Simulation summary

r²SCAN+rVV10 run on bare Si(001)-(2×1) surface with rebonded SB steps, reaction PH3(g) → PH2* + H* (dissociative adsorption) at two neighbouring rebonded atoms at a step's foot (bare Si and bare Si), in-plane supercell area 4.73 nm² (remark: a structure isn't fully relaxed; other bonds change too; the steps were kept buckled, though a level form with spins is lower in some methods) finished: length of the new P-Si bond in the product = 2.27 Å, length of the new H-Si bond in the product = 1.49 Å
LAK on r²SCAN geometries run on amorphous indium zinc oxide with an atomic In:Zn ratio of 1:5, O atom (of a hydroxyl; neighbours Zn at 1.96 Å (which has 4 O), Zn at 1.97 Å (4 O); H at 0.967 Å; 0.97 Å from the defect) at interstitial H (charge -1; as a hydroxyl; nearest metals Zn at 2.4 Å, Zn at 2.4 Å, Zn at 2.6 Å, Zn at 2.8 Å and Zn at 2.9 Å) (remark: such values missed their lab check; a learned potential made the glass; it may ionize in a larger cell; metals trap two of the electrons, and in HSE06 such forms are almost never as stable as charge +1; includes a lasting rearrangement of the glass) finished: quadrupole coupling C_Q of ¹⁷O = -7.35 MHz, field-gradient asymmetry η = 0.26